Simulation summary

formula & case & functional & remark & result \\
\hline
α-cristobalite SiO₂(101) with a single-silanol density of 4.9 nm⁻² & band of the torsion of OH bonded to Si (mixed with the bend of MoH bonded to two N and O; the highest in wavenumber of 3 such; one mode per cell) at the reacting site after the step O-Mo(NMe2)3* → O-MoH(NMe2)2* + MeN=CH2 (earlier: Mo(NMe2)4 binds at O-H and loses NMe2 as HNMe2), 1.6 nm² cell & r²SCAN+rVV10 & not checked against measurements; the product may have lower forms & infrared intensity (per cell, field normal to the surface) 10 km/mol \\
B1 PbS & W interstitial, in the growth that favours it most, with chemical potentials relative to the elements of -0.07 eV for W & r²SCAN+rVV10 with HSE06 band edges & a lower state may be missing; an unsure finite-size correction; not checked against measurements & formation energy with Fermi level at valence band top (charge +6) 1.67 eV \\